First-principles data

HSE06 hybrid DFT predicts that Ni2Cu3Al2In3 (Cm, monoclinic) (remark: doubtful: it includes the strain energy of another functional's geometry) has a ΔE_mix vs. Cm Ni2Cu3Al5 and Cm Ni2Cu3In5 of 25.20 meV atom⁻¹.